According to HSE, CaYNTe (R3m) has a calculated least direct gap of 1.61 eV and a calculated band gap with spin-orbit coupling of 0.27 eV.